Calculated properties

We ran PBEsol ΔSCF on HSE06 geometries on an added C atom (bonded to 1 C at 1.37 Å and 2 Si at 1.77 to 1.79 Å; 6.8 Å into the 4H-SiC from the interface at the Si face (0001) of 4H-SiC) at interstitial C (charge 0; spin moment 2 μB; 6.8 Å into the 4H-SiC from the interface at the Si face (0001) of 4H-SiC) in a stack of 4H-SiC with SiO2 films on its polar faces (remark: atoms' shifts narrowly missed their lab check; one small model of the interface) and found that its C 1s ΔBE (initial-state part, ref. mean BE inside 4H-SiC without the defect) is -0.40 eV and its screening contribution to the C 1s binding-energy shift, referenced to the average peak position inside the 4H-SiC without the defect is -0.07 eV.
We ran r2SCAN on Ca on Hf's site next to interstitial Cu in monoclinic HfO2 (space group P21/c) (charge +1) and found that its O QTAIM charge (single atom, 2.8 Å from the defect centre, higher-valued of 2 site types there) is -1.18 e, its atoms-in-molecules (AIM) charge of one hafnium atom 3.1 Å from the defect's center is 2.66 e, its atoms-in-molecules (AIM) charge of one oxygen atom 3.2 Å from the defect's center is -1.33 e, its atoms-in-molecules (AIM) charge of one oxygen atom 3.3 Å from the defect's center is -1.35 e, its atoms-in-molecules (AIM) charge of one hafnium atom 3.4 Å from the defect's center is 2.66 e and its atoms-in-molecules (AIM) charge of one oxygen atom 3.6 Å from the defect's center is -1.36 e.
We ran harmonic transition-state theory on rev-vdW-DF2 on the reaction Ir(CH2CHCHCH2)(Cp)* → Ir(CH2CHCHCH2)* + (Cp)* on Ir(211) precovered with 7.7 CO per nm² (supercell area of 1.82 nm²) (remark: this method missed its lab check on clean surfaces' barriers; the barrier may be too high, as the path starts above the reactants' lowest state; DFT didn't follow the whole path; may be too fast, as any rise to the separated fragments isn't counted) and found that its decadic logarithm of the forward rate coefficient in s⁻¹ at 200 °C is -8.3, its decadic logarithm of the forward rate coefficient in s⁻¹ at 300 °C is -4.7, its decadic logarithm of the forward rate coefficient in s⁻¹ at 400 °C is -2.1 and its log10 γ (reaction probability per gas-phase collision with the surface, no blocking by the layer, 300 °C) is -0.1.
When a substitutional silver impurity at the silicon site in alpha-quartz silicon dioxide (charge +1, spin 1, about C1 symmetry, nucleus: O with 1 Si at 1.63 Å and 1 Ag at 1.89 Å, 3.15 Å from the atom with the most spin) is calculated with HSE06 (remark: a lower, rearranged state exists; may be spin-contaminated), the Np↑ − Np↓ in the atom's PAW sphere is 0.197 electrons.
When a surface Cl atom (with no bond; accepting an H bond from O; 1.0 Å below the adsorbate-free surface's top heavy atom) beside reacted BuPO3H2 (bonded to the surface, from which Cl came loose) on Cl-terminated Si(100)-(2×1) (one Cl per dimer atom) (at a coverage of 0.42/nm²) is calculated with HSE06 ΔSCF on r2SCAN+rVV10 geometries (remark: its lab check passed, but had no case like this; other products may be lower), the EB(Cl 2p3/2) (adsorbate-free surface E_vac = 0, calibrated to one experimental line) is 202.96 eV.
We ran TASK on r2SCAN geometries on Si3Ge (P-4m2) with Tl on 6.25% of the Ge sites (7.5×10²⁰ cm⁻³) (ordered alloy, periodic array of neutral dopants, at the undoped r2SCAN lattice, no spin-orbit coupling) (remark: the same calculation in HSE06 missed its lab check) and found that its hole optical mass from rigid-band filling of the pure host to the same carrier concentration is 0.315 m0 and its unscreened plasmon energy of the undoped host at matched hole density in the rigid-band approximation (RBA) is 1.82 eV.
We ran PBEsol on the band of the symmetric N-H stretch of hydrogen-bonded NH2 bonded to Si (2 modes per cell) at the reacting site before the step N-H* + SiMe3(NMe2) → N-SiMe3* + HNMe2 on β-phase Si3N4 (10-10) surface with areal densities of 4.5 NH2/nm² and 4.5 NH/nm² (1.3 nm² surface cell) (remark: not checked against measurements; rough, from few k-points) and found that its absolute IR intensity A per cell (E ∥ surface, both directions summed) is 570 km/mol.
We ran rev-vdW-DF2 on adsorbed AlH(CH3)2 on CoAl(110) (mixed Al/Co termination, Cl precoverage 6.6 nm⁻²) (supercell area of 0.91 nm²) (remark: this method missed its lab check on clean surfaces; an adsorbed state may be short-lived; it may split as it lands) and found that its change in adsorbate binding energy from the clean surface (positive = weakened, negative = strengthened) is 0.58 eV.
We ran r2SCAN molecular dynamics on one impact of a neutral 5 eV Cl atom on bare Mo(110) surface (normal incidence, impact parameters 0.87 Å to top-layer Mo and 0.84 Å to Mo at depth 2.1 Å, slab at 0 K, depth measured from the topmost host atom, positive inward) (remark: one trajectory, not a mean) and found that its total kinetic energy of the slab atoms after 1.3 fs is 0.00 eV, its total kinetic energy of the slab atoms after 11.1 fs is 0.01 eV, its total kinetic energy of the slab atoms after 20.4 fs is 0.03 eV, its total kinetic energy of the slab atoms after 32.3 fs is 0.78 eV, its total kinetic energy of the slab atoms after 46.8 fs is 3.74 eV and its total kinetic energy of the slab atoms after 59.9 fs is 2.50 eV.
We ran ωB97M-V//ωB97X-D3(BJ) on the gas-phase dissociative ionization e⁻ + Fe(CO)4(PMe3) → Fe(CO)3(PMe3) + CO⁺ + 2 e⁻ (remark: not checked against measurements; the double hybrid and the other functionals disagree; a ground state's spin is unsure) and found that its 0 K thermochemical limit for the reaction is 15.75 eV.
We ran r2SCAN+rVV10 on the reaction O-H* + WF6 → O-WF5* + HF (first ligand exchange) on AlN(10-10), with one OH on each top Al and one H on each top N (0.93 nm² cell) and found that its d(H–F) at the TS (bond formed) is 1.04 Å, its d(W–O) at the TS (bond formed) is 1.82 Å, its TS bond length of the O–H bond that is cleaved is 1.33 Å, its TS bond length of the W–F bond that is cleaved is 2.82 Å and its lower bound on the TS imaginary frequency is 56 cm^-1.
When a substitutional nitrogen impurity at the oxygen site neighboring a substitutional zinc impurity at the gallium site in β-gallium(III) oxide (space group C2/m) (charge +2, spin 1, on the Ga site with 4 O at a mean 1.84 Å and the O site with 3 Ga at a mean 1.91 Å, about C1 symmetry, nucleus: O with 3 Ga at 1.85 to 1.94 Å, 2.68 Å from the atom with the most spin) is calculated with HSE06 (remark: the ground state is unsure), the ¹⁷O isotropic hyperfine coupling constant is -4.18 MHz, the anisotropic ¹⁷O hyperfine coupling constant b (A∥ = a + 2b) is -2.57 MHz, the ¹⁷O quadrupolar coupling constant CQ is 5.54 MHz, the asymmetry parameter η is 0.43, the Voronoi spin population of the atom is 0.029 electrons and the spin-up minus spin-down s occupation in the atom's PAW sphere is 0.001 electrons.
When the etch step SF6(g) → F (on 2 Zr) + SF5 (on 1 O and 1 Zr) (SF6 breaking its S-F bond) on clean (001)-oriented slab of monoclinic ZrO2 (1.07 nm² supercell) is calculated with rev-vdW-DF2//r2SCAN+rVV10 (remark: not checked against measurements; the surface is metastable, as it has a lower form), the adsorption energy before reaction (negative if bound) is -0.24 eV and the E(product) − E(separated reactants) is -2.86 eV.
We ran detailed balance with unit sticking on RPBE//rev-vdW-DF2 on CH3N(CH3)CH2C(CH3)O surface species on a Ni2Al3(10-11) slab with aluminum termination (remark: the same calculation in rev-vdW-DF2 missed its lab check on binding energies) and found that its log10(k_des/s⁻¹) at 200 °C is 2.8, its log10(k_des/s⁻¹) at 300 °C is 5.8 and its log10(k_des/s⁻¹) at 400 °C is 7.9.
When Cl on O's site next to La on Al's site in α-Al2O3 (space group R-3c) (charge 0, spin 1/2, about C1 symmetry, nucleus: Al with 6 O at 1.85 to 2.11 Å, 2.95 Å from the atom with the most spin) is calculated with PBEsol on HSE06 geometries (remark: this charge is never the stable one; the isotropic part lacks core polarization), the isotropic ²⁷Al HFCC is 445 MHz and the b(²⁷Al) = (A∥ − A_iso)/2 is 9.29 MHz.
We ran r2SCAN + T-matrix and Boltzmann transport on interstitial Au in zinc-blende GaAs (space group F-43m) (charge +1, no free-carrier scattering) (remark: this method missed its lab check on dopants that give free carriers; the defect's scattering is probably a little low) and found that its concentration of defects at which the phonon thermal conductivity at room temperature falls by 10% is 2.7e+18 cm⁻³ and its concentration of defects at which the phonon thermal conductivity at room temperature falls by 50% is 5.6e+19 cm⁻³.
We ran DD-PBE0 on HSE06 geometries on a substitutional manganese impurity at the gallium site neighboring fluorine in an interstitial position in wurtzite gallium(III) nitride (space group P6_3mc) (charge +2, spin 1/2, about Cs symmetry, nucleus: Ga with 4 N at 1.93 to 1.99 Å, 3.19 Å from the atom with the most spin, mean of 2 alike) (remark: may be spin-contaminated; the isotropic part lacks core polarization) and found that its A_iso(⁶⁹Ga) is 47.3 MHz and its ⁶⁹Ga anisotropic hyperfine parameter b (A∥ = a + 2b) is 4.00 MHz.
We ran HSE06 on Ga on Hf's site near the interface of amorphous HfO2 on amorphous In3GaZn2O8 (1.2 Å into the amorphous HfO2 from interface 2, at a site bonded to 6 O) (remark: one site in one model; this method missed its lab check) and found that its 17O isotropic hyperfine interaction at the main spin-bearing atom, charge state 0 is -57.5 MHz.
We ran optB88-vdW//rev-vdW-DF2 on hydrogen loss from adsorbed CH3CCH (CH3CCH* → CH2CCH* + H*) on the Mo/Si-terminated (110) slab of tetragonal MoSi2 (remark: the same calculation in rev-vdW-DF2 missed its lab check) and found that its intrinsic activation energy of the surface step, from the adsorbed reactant is 1.01 eV and its transition-state energy relative to the gas-phase reactant is -1.88 eV.
We ran LAK on r2SCAN geometries on an O atom (neighbours Ga at 1.80 Å (which has 4 O), Ga at 1.86 Å (5 O), In at 2.14 Å (4 O); 3.3 Å from the defect) at an O vacancy with one H 2.8 Å away (charge 0; as H on metal; the missing O was bonded to 1 In and 2 Ga; the metals nearest to the vacant site are Ga at 2.1 Å, In at 2.2 Å, Ga at 2.6 Å, In at 2.8 Å and Ga at 3.2 Å) in amorphous In-Ga oxide (In:Ga = 1:5) (remark: a learned potential made the glass; this form is never the stable one in HSE06) and found that its s-like net spin within the atom's PAW radius is 0.012 electrons and its np↑ − np↓ within the atomic PAW sphere is 0.071 electrons.